GGA-PBE predicts that tetragonal CaVSi in P4/nmm, no. 129 has a DOS within ~0.2 eV of EF of 0.693 states/eV per atom. LDA predicts that monoclinic Mn₃WP₂As₂ in Pm, no. 6 has a DOS within ~0.2 eV of EF of 0.705 states/eV per atom, a spin polarization around the Fermi energy of -7.74 % and a maximum local spin moment of 1.755 μB. LDA predicts that WRu in P4/mmm has a DOS within ~0.2 eV of EF of 0.949 states/eV per atom and an average band velocity magnitude at EF of 6.274 10⁵ m/s. GGA-PBE predicts that hexagonal MoTaS₄ in P6̄m2, no. 187 (on the lattice of MoReS4) has a DOS within ~0.2 eV of EF of 0.384 states/eV per atom. GGA-PBEsol predicts that hexagonal Cd₃Y₂Al₃ in P6̄m2, no. 187 has a DOS within ~0.2 eV of EF of 0.556 states/eV per atom. LDA gives CoGe in Pm-3m a DOS within ~0.2 eV of EF of 0.990 states/eV per atom, an average band velocity magnitude at EF of 2.889 10⁵ m/s, a spin polarization around the Fermi energy of -45.28 % and a maximum local spin moment of 0.491 μB. GGA-PBE gives tetragonal ordered Sb₀.₅P₁.₅Ga in I4̄m2, no. 119 a DOS within ~0.2 eV of EF of 0.408 states/eV per atom. GGA-PBE predicts that cubic ZrHg₃ in Pm3̄m, no. 221 has a DOS within ~0.2 eV of EF of 0.893 states/eV per atom, a directionally averaged bare plasma frequency of 4.614 eV and a direction-averaged ρλ of 11.25 10⁻¹⁶ Ω m². WC predicts that orthorhombic CoPtNi₂ in Pmmm, no. 47 has a DOS within ~0.2 eV of EF of 1.240 states/eV per atom, an average band velocity magnitude at EF of 2.567 10⁵ m/s, a spin polarization around the Fermi energy of -69.51 % and a maximum local spin moment of 1.836 μB. LDA gives an ultrathin sheet of SnSeTe a DOS within ~0.2 eV of EF of 0.392 states/eV per atom. r²SCAN gives orthorhombic PtMnO₄ in Cmmm, no. 65 a DOS within ~0.2 eV of EF of 0.198 states/eV per atom, a spin polarization around the Fermi energy of 30.63 % and a maximum local spin moment of 2.939 μB. GGA-PBE predicts that orthorhombic ZrTaNb₂N₄ in Pmm2, no. 25 (+2.4% biaxial strain in the (001) plane) has a DOS within ~0.2 eV of EF of 0.371 states/eV per atom.